Formula, Space group, System, Theory, WF [eV]
cubic NiSc, "Pm-3m, No. 221", "(110) face, thickness t = 4.4 Å", DFT (LDA), 3.44
tetragonal AuCo2Zr2, "P4/mbm, No. 127", "(100) face, thickness t = 10.4 Å", hybrid DFT (HSE06), 3.60
Ag4Al5, P-1, "(001) surface, 13.5 Å film", DFT (PBEsol), 4.47
cubic Sn2Rh, "Fm-3m, No. 225", "(311) face, thickness t = 11.4 Å", vdW-DF3-opt1, 4.73
Sn4Rh3, -, "(100)-cut slab, around 12 angstroms thick, outermost rhodium swapped out for copper", hybrid DFT (HSE06), 4.28
Zn3Cu2Au4, -, "(001)-cut slab, ≈12-Å-thick layer with the outermost Au substituted by Cd, indices in the ordered crystal's lattice basis", hybrid DFT (HSE06), 4.06
rhombohedral Ga4CoRh2La, "R-3m, No. 166", "(11-20) face, thickness t = 4.2 Å", DFT (r2SCAN), 3.91
orthorhombic Ag6Au2Sb, "Immm, No. 71", "(010) face, thickness t = 17.4 Å", DFT (r2SCAN), 4.05